{"formula": "4H-SiC", "sg": "P63mc", "case": "F on C's site next to a vacancy of C, in its lowest form at each charge", "xc": "DD-r2SCAN", "remark": "not checked against measurements", "relaxation volume of the defect with charge +1, electron chemical potential at the VBM [Å³]": 3.1, "relaxation volume ΔV_rel of the +1 charge state, Fermi energy at the conduction band edge [Å³]": 3.6, "strain derivative of the defect formation energy, dE_f/dε, for biaxial tension in the (001) plane, q = +1, E_F at the VBM [meV/%]": 85, "strain sensitivity of the defect formation energy under [100] uniaxial tensile stress, signed minimum over orientations (q = +1, Fermi level at VBM) [meV/%]": -59, "max. dE_f/dε over orientations (uniaxial stress ∥ [100], tensile ε > 0, q = +1, E_F = E_VBM) [meV/%]": 219}
{"formula": "low-density a-InGaZnO₄ (ρ = 4.75 g/cm³)", "case": "O atom (bonded to 2 In and 1 Zn; 3.50 Å from the defect) at an O vacancy holding two H (charge +2; as one H on metal and a hydroxyl; the missing O was bonded to 1 In and 3 Zn; nearest metals Zn at 1.9 Å, In at 1.9 Å, Zn at 2.0 Å, Zn at 3.1 Å and Zn at 3.2 Å)", "xc": "r²SCAN", "remark": "not checked against measurements; a learned potential made the glass; without the cell's charged background, about 0.2 eV higher per unit of positive charge; with the core hole its sign may differ", "initial-state contribution to the O 1s binding energy shift from the average over O atoms in the defect-free film [eV]": -0.10, "O 1s binding energy shift in the initial-state approximation, relative to the same atom without the defect [eV]": 0.18}
{"formula": "In₀.₅Ga₀.₅P (110) surface, otherwise clean", "case": "reaction H* + H* → H2(g) (recombinative desorption) at two bonded surface atoms (Ga-H and P-H), 1.36 nm² cell", "xc": "rev-vdW-DF2//r2SCAN+rVV10", "remark": "not checked against measurements; one random arrangement of the alloy", "reaction energy to the separated products [eV]": 0.26, "reaction energy ΔE before by-product desorption, products adsorbed [eV]": 0.19, "desorption energy E_des (gaseous product) [eV]": 0.07}
{"formula": "Sr-substituted ZnO in the rocksalt structure (Sr cation-site fraction 16.7%)", "case": "stress-free, one quasi-random Zn40Sr8O48 cell", "xc": "r²SCAN", "remark": "not checked against measurements", "a lattice parameter [angstrom]": 4.492}
{"formula": "HfZrO₄", "sg": "Pc", "case": "Oᵢ-Si_Hf associate, an ordered alloy, in its lowest form at each charge", "xc": "HSE06", "remark": "not checked against measurements", "defect level E(0/-2) − E_v, hydrostatic strain with ΔV/V₀ = -1.5% [eV]": 2.328, "defect level E(0/-2) − E_v, hydrostatic strain with ΔV/V₀ = +1.5% [eV]": 2.272, "CTL (0/-2) referenced to the valence band edge, -2% in-plane biaxial strain on (001) [eV]": 2.025, "CTL (0/-2) referenced to the valence band edge, +2% in-plane biaxial strain on (001) [eV]": 2.473, "thermodynamic transition level ε(0/-2) relative to the valence band maximum, uniaxial stress along [100] giving -1% strain [eV]": 2.269, "thermodynamic transition level ε(0/-2) relative to the valence band maximum, uniaxial stress along [100] giving +1% strain [eV]": 2.328}
{"formula": "zinc-blende AlAs", "sg": "F-43m", "case": "Sn on As's site, charge -1, no free-carrier scattering, 1e20 defects/cm³", "xc": "HSE06 (partly with r2SCAN force constants) + T-matrix and Boltzmann transport", "remark": "the same calculation in r2SCAN missed its lab check on dopants that give free carriers; the defect's scattering is probably a little low", "⟨τ_ph-def⁻¹⟩ at 0.5 THz [ns⁻¹]": 0.012, "⟨τ_ph-def⁻¹⟩ at 1 THz [ns⁻¹]": 0.26, "⟨τ_ph-def⁻¹⟩ at 1.5 THz [ns⁻¹]": 2.6, "⟨τ_ph-def⁻¹⟩ at 2 THz [ns⁻¹]": 42, "⟨τ_ph-def⁻¹⟩ at 3 THz [ns⁻¹]": 77, "⟨τ_ph-def⁻¹⟩ at 4 THz [ns⁻¹]": 56}
{"formula": "amorphous HfO₂ surface with an OH density of 6.7 nm⁻²", "case": "reaction [I]* + Hf(NMe2)4 → NMe2* + [I]Hf(NMe2)3 (Hf(NMe2)4 = tetrakis(dimethylamido)hafnium) at a full inhibitor layer of iodoethane (bound by EtI → C2H5* + I*; 1.7 per nm²), 1.19 nm² cell", "xc": "rev-vdW-DF2//r2SCAN+rVV10", "remark": "not checked against measurements; one patch of a glass that a learned potential made; other bonds change too", "ΔE_rxn (separated reactants → separated products) [eV]": -0.81}
{"formula": "amorphous In-Ga-Zn oxide (In:Ga:Zn = 1:2:1)", "case": "O atom (bonded to 1 In, 1 Ga and 1 Zn at 1.85 to 2.15 Å), defect-free, quenched sample 1", "xc": "LAK on r2SCAN geometries", "remark": "such values missed their lab check; a learned potential made the glass", "C_Q(¹⁷O) [MHz]": 5.43}